Simulation summary

Q: What does DFT-HSE06 give for HfSc$_{2}$N$_{3}$ in P-3m1, trigonal?
A: The density of states N(E) averaged over approximately E$_{F}$ ± 0.4 eV is 0.145 states/eV per atom.